Formula	System	Functional	Separation from the middle plane of the host sheet [Å]	Lateral dist. to defect center [Å]	Atoms-in-molecules (Bader) charge of the neon atom [e]	Minimum interatomic distance d_min between guest neon and the sheet's molybdenum [Å]	Minimum interatomic distance d_min between guest neon and the sheet's sulfur [Å]	Maximum atomic displacement Δr_max within the membrane [Å]
one Ne atom on free-standing monolayer H-phase MoS₂ with the closest cross-face pair of S vacancies	at the physisorption minimum	r2SCAN+rVV10	3.66	0.04	-0.02	4.00	3.67	0.00